{"compound": "tetragonal CuAuIn4", "space_group": "I422, tetragonal", "method": "GAM", "remark": "doubtful", "alloy formation enthalpy from the I4/mcm parent compounds AuIn2 and CuIn2 [meV per atom]": 2.943}